First-principles data

crystal, symmetry, method, enthalpy of formation [eV per atom]
Cs2RbYBr6, Fm-3m, r²SCAN+rVV10, -2.09
ScCoAl, Cmcm, DFT-r2SCAN, -0.46
SnV6O12, P-1, r²SCAN+U, -2.36
VH2 (vanadium dihydride), I4/mmm, DFT-r2SCAN, -0.29
Ti6Rh7Al16, Fm-3m, DFT-PBEsol, -0.74
Sr2Cu(HSeO3)2(SeO3)2, P-1, r²SCAN+rVV10, -1.49
NaAsF6 (sodium hexafluoroarsenate(V)), Fm-3m, DFT-r2SCAN, -2.57
KGe2N3, Cmc2_1, DFT-r2SCAN, -0.27
La2Mn2O3Se2, I4/mmm, DFT-r2SCAN, -2.54
AcNiGa3, I4mm, DFT-r2SCAN, -0.60
Cr3Ge, Pm-3n, DFT-PBEsol, -0.17
L10 TiIr, -, DFT-r2SCAN, -0.93